RPBE//r2SCAN+rVV10 predicts that initially bare W(100), after adsorbing 7.5 F per nm² (0.80 nm² cell) (remark: r2SCAN+rVV10 missed its lab check on level shifts; r2SCAN+rVV10's magnetism here may be an artefact) has a vacuum level relative to the Fermi level of 5.80 eV and a Φ(modified) − Φ(unmodified) of 1.62 eV.
RPBE//r2SCAN+rVV10 predicts that bare Rh(100) following hydrogen adsorption, 13.9 × 10¹⁴ cm⁻² H added (surface area of 1.15 nm² per cell) (remark: r2SCAN+rVV10 missed its lab check on level shifts; r2SCAN+rVV10's magnetism here may be an artefact) has a vacuum level relative to the Fermi level of 5.53 eV and a Φ(modified) − Φ(unmodified) of 0.60 eV.